First-principles data

C14 Laves phase ThMn2 (P63/mmc) / r²SCAN / density: 9.25 g/cm^3 / E_coh: 4.15 eV/atom / Fermi-level density of states: 0.90 per eV per atom